Computed values

When a Zn atom (bonded to 5 O at 2.01 to 2.33 Å) in amorphous In-Zn-O with In:Zn = 1:2 (quenched, defect-free, sample ID 1) is calculated with LAK on r2SCAN geometries (remark: such values missed their lab check; a learned potential made the glass), the ⁶⁷Zn quadrupole coupling C_Q (eQV_zz/h) is -16.0 MHz.